TASK gives Ca2OClF (space group I-4m2, no. 119) an excess of the minimum direct energy gap over Eg (DFT, TASK functional) of 0.25 eV.
TASK predicts that Cs5Ca10Br2Cl2F21 (space group Cmcm, no. 63) has an excess of the minimum direct energy gap over Eg (DFT, TASK functional) of 0.00 eV.
TASK predicts that P8Se3S17 (space group C2, no. 5) has an excess of the minimum direct energy gap over Eg (DFT, TASK functional) of 0.08 eV.
TASK gives CaGeO3 (space group R-3c, no. 167) an excess of the minimum direct energy gap over Eg (DFT, TASK functional) of 0.13 eV.
TASK gives VPO5 (space group C2/c, no. 15) an excess of the minimum direct energy gap over Eg (DFT, TASK functional) of 0.00 eV.
TASK gives KLaAg6Sc3TaO12 (space group P312, no. 149) an excess of the minimum direct energy gap over Eg (DFT, TASK functional) of 0.00 eV.
TASK gives Ca2SnS4 (space group Pmn21) an excess of the minimum direct energy gap over Eg (DFT, TASK functional) of 0.28 eV.
TASK predicts that Ge2SeS (space group P21/m, no. 11) has an excess of the minimum direct energy gap over Eg (DFT, TASK functional) of 0.46 eV.